Calculations on MnS₂ (space group Pa3̄, cubic) (FM) with HSE06 yield a net magnetic moment μ of 0.33 μB per atom.
Calculations on CsKMgSe2 (space group P-4m2) (at 3 GPa) with GW (G0W0@PBE) yield a calculated direct band gap of 3.310 eV.
Calculations on ordered Al₀.₅Ga₀.₅P₀.₅As₀.₅ (space group Pmc2₁, orthorhombic) (P = 1 GPa) with PBE+D3 yield a calculated direct band gap of 1.300 eV.
Calculations on CuCo₇ (space group P4/mmm, tetragonal) with MACE-MPA-0 (machine-learned potential) yield a lowest ω_opt(Γ) (< 0 if imaginary) of 83.67 cm^-1.